Simulation summary

| Formula | Case | Theory | Remark | Result |
|---|---|---|---|---|
| (2×1) Si(100) with one chlorine atom chemisorbed on each atom of the surface dimers | etch step (*Si)2(*SiCl)SiCl → the surface without it + SiCl2(g) (SiCl2 leaving, with its neighbour's Cl; biaxially strained by -2%), cell area 1.14 nm² | transition-state theory on r²SCAN+rVV10 | this method missed its lab check on barriers; for the first to leave a perfect terrace; the products lie above the transition state | log (base 10) of the elementary rate constant for barrier crossing, in 1/s, at a temperature of 25 °C -63.7; log (base 10) of the elementary rate constant for barrier crossing, in 1/s, at a temperature of 250 °C -29.6; log (base 10) of the elementary rate constant for barrier crossing, in 1/s, at a temperature of 600 °C -11.5 |
| amorphous SiO2 with 4.1 OH per nm² | reaction O-H* + (O)2GaMe* → (O)3Ga* + CH4 (later ligand exchange; following O-H* + GaMe3 → O-GaMe2* + CH4 and then O-H* + O-GaMe2* → (O)2GaMe* + CH4; the grafted Ga is bonded to two O of the surface), 1.45 nm² cell | transition-state theory on HSE06-D3(BJ)//r²SCAN+rVV10 | r2SCAN+rVV10 missed its lab check on barriers; may be largely strain; one patch of a glass that a learned potential made | log10 of k in 1/s for the activated step at a temperature of 100 °C -18.4; log10 of k in 1/s for the activated step at a temperature of 200 °C -11.9; log10 of k in 1/s for the activated step at a temperature of 300 °C -7.7; log10 of k in 1/s for the activated step at a temperature of 400 °C -4.8 |
| otherwise H-saturated Si(001)(2×1) | reaction SiH2CH3* + H* → SiH2* + CH4(g) (elimination from an adsorbed fragment; the group's CH3 leaves with the other site's H) at neighbouring atoms of two dimers in one row (Ge-SiH2CH3 and Ge-H), 2.36 nm² supercell | transition-state theory on rev-vdW-DF2//r²SCAN+rVV10 | not checked against measurements | log10 of k in 1/s for the activated step at a temperature of 400 °C -4.6; log10 of k in 1/s for the activated step at a temperature of 600 °C -0.6; log10 of k in 1/s for the activated step at a temperature of 800 °C 1.9; log10 of k in 1/s for the activated step at a temperature of 1000 °C 3.6 |